Calculated properties

Crystal, System, Functional, Remark, Result
the aqueous cleavage of the Si-O bond of Si(OSiH3)F2-OSiH3 (a cluster model of SiO2) by HF2⁻ with NH4⁺, "3 further explicit waters, etchant at 1 mol/L, its parts already together, associative path", PBE0-D3(BJ)/SMD//B3LYP-D4, this method missed its lab check, Gibbs free energy barrier at 25 °C (largest rise from the reactants or any preceding minimum) 41.8 kJ/mol; log10 of the Eyring rate constant per bond (s⁻¹) at 25 °C and 1 M preassociated etchant 5.5
silicon–carbon bond cleavage by H3PO4 under aqueous conditions for SiC or SiCO modeled as the cluster Si(OH)3-CH2SiH3, "3 further explicit waters, etchant at 1 mol/L, an alternative to the lowest path found, direct path with no adduct", r2SCAN-D4/SMD//B3LYP-D4, this method missed its lab check, Gibbs free energy barrier at 25 °C (largest rise from the reactants or any preceding minimum) 137.6 kJ/mol